formula  space group  case  observed  method  remark  result
niobium molybdenum carbide (Nb2Mo2C3)  R3m  m/n superlattice, m = 4, n = 4  -  r2SCAN meta-GGA  -  D_calc 8.222 g cm⁻³; mean nearest-neighbour (NN) spacing 2.157 Å; lattice parameter a 3.124 Å; lattice parameter c 59.32 Å; mean interatomic distance between molybdenum and its 3 nearest neighbouring atoms 2.132 Å; mean interatomic distance between niobium and its 3 nearest neighbouring atoms 2.188 Å
TaNbAs4  P2/m  1 + 1 superlattice  -  r2SCAN meta-GGA  -  D_calc 8.752 g cm⁻³; mean nearest-neighbour (NN) spacing 2.605 Å; lattice parameter a 7.818 Å; b lattice parameter 3.419 Å; lattice parameter c 8.742 Å; cell angle beta (conventional cell) 111.3 °
intermetallic ScAgCuGa  F-43m  -  -  r2SCAN meta-GGA  -  D_calc 7.396 g cm⁻³; mean nearest-neighbour (NN) spacing 2.753 Å; lattice parameter a 6.357 Å; mean interatomic distance between gallium and its 8 nearest neighbouring atoms 2.753 Å
A15 V3Pd  -  -  a = 4.816 Å (Cr3Si type)  r2SCAN meta-GGA  -  D_calc 7.878 g cm⁻³; mean nearest-neighbour (NN) spacing 2.461 Å; lattice parameter a 4.781 Å; mean interatomic distance between palladium and its 12 nearest neighbouring atoms 2.673 Å
scandium zirconium titanium phosphide (Sc2Zr3Ti3P4)  Pmm2  m/n superlattice, m = 1, n = 1  -  r2SCAN meta-GGA  -  D_calc 5.102 g cm⁻³; mean nearest-neighbour (NN) spacing 2.667 Å; lattice parameter a 3.760 Å; b lattice parameter 3.766 Å; lattice parameter c 14.51 Å; mean interatomic distance between titanium and its 5 nearest neighbouring atoms 2.680 Å
Rb2InGaAs2H2  P3m1  m/n superlattice, m = 2, n = 2  -  HSE06 hybrid DFT  -  D_calc 4.214 g cm⁻³; mean nearest-neighbour (NN) spacing 2.211 Å; lattice parameter a 4.222 Å; lattice parameter c 25.90 Å; ⟨dNN⟩ for Ga 1.637 Å; ⟨dNN⟩ for In 1.830 Å
Ge2AsP  Aem2  m/n superlattice, m = 4, n = 4  -  r2SCAN meta-GGA  -  D_calc 5.454 g cm⁻³; mean nearest-neighbour (NN) spacing 2.438 Å; lattice parameter a 20.43 Å; b lattice parameter 5.124 Å; lattice parameter c 5.842 Å; mean interatomic distance between phosphorus and its 5 nearest neighbouring atoms 2.539 Å
lanthanum iron palladium antimonide (LaFePdSb2)  P4/nmm  -  -  r2SCAN meta-GGA  -  D_calc 8.538 g cm⁻³; mean nearest-neighbour (NN) spacing 2.714 Å; lattice parameter a 4.572 Å; lattice parameter c 10.14 Å; mean interatomic distance between iron and its 5 nearest neighbouring atoms 2.532 Å
intermetallic TaNb3Co4  I4mm  -  -  r2SCAN meta-GGA  -  D_calc 10.23 g cm⁻³; mean nearest-neighbour (NN) spacing 2.514 Å; lattice parameter a 4.449 Å; lattice parameter c 11.41 Å; mean interatomic distance between cobalt and its 9 nearest neighbouring atoms 2.601 Å
TiCo2AsP  P-3m1  2 + 2 superlattice  -  r2SCAN meta-GGA  -  D_calc 6.605 g cm⁻³; mean nearest-neighbour (NN) spacing 2.266 Å; lattice parameter a 3.674 Å; lattice parameter c 11.69 Å; mean interatomic distance between phosphorus and its 4 nearest neighbouring atoms 2.177 Å; mean interatomic distance between arsenic and its 4 nearest neighbouring atoms 2.260 Å
intermetallic HfFeAg4  F-43m  -  -  DFT (PBEsol)  -  D_calc 10.63 g cm⁻³; mean nearest-neighbour (NN) spacing 2.787 Å; lattice parameter a 7.465 Å; mean interatomic distance between silver and its 6 nearest neighbouring atoms 2.639 Å
La2Rh4Si4ON  P4/mmm  m/n superlattice, m = 1, n = 1  -  r2SCAN meta-GGA  -  D_calc 7.221 g cm⁻³; mean nearest-neighbour (NN) spacing 2.120 Å; lattice parameter a 4.049 Å; lattice parameter c 11.67 Å; mean interatomic distance between nitrogen and its 2 nearest neighbouring atoms 1.725 Å
WMnO4  Cmcm  -  WMnO4 (huebnerite, P2/c): density 7.2 g/cm³ (mineral, from specific gravity)  r2SCAN meta-GGA  not the ground state  D_calc 5.929 g cm⁻³; mean nearest-neighbour (NN) spacing 1.831 Å; lattice parameter a 5.868 Å; b lattice parameter 8.752 Å; lattice parameter c 6.605 Å; mean interatomic distance between tungsten and its 4 nearest neighbouring atoms 1.784 Å
intermetallic MgLuAu2Zn2  P-3m1  -  -  r2SCAN meta-GGA  -  D_calc 10.92 g cm⁻³; mean nearest-neighbour (NN) spacing 2.717 Å; lattice parameter a 4.455 Å; lattice parameter c 6.403 Å; mean interatomic distance between lutetium and its 14 nearest neighbouring atoms 3.119 Å
titanium cobalt arsenide (TiCo2As2)  P-3m1  -  -  r2SCAN meta-GGA  -  D_calc 7.227 g cm⁻³; mean nearest-neighbour (NN) spacing 2.337 Å; lattice parameter a 3.778 Å; lattice parameter c 5.865 Å; mean interatomic distance between arsenic and its 4 nearest neighbouring atoms 2.271 Å
Ti2Ta2Ru2Co3Ni3  R3m  2 + 2 superlattice  -  r2SCAN meta-GGA  -  D_calc 10.77 g cm⁻³; mean nearest-neighbour (NN) spacing 2.502 Å; lattice parameter a 4.716 Å; lattice parameter c 48.62 Å; mean interatomic distance between cobalt and its 6 nearest neighbouring atoms 2.380 Å; mean interatomic distance between nickel and its 6 nearest neighbouring atoms 2.391 Å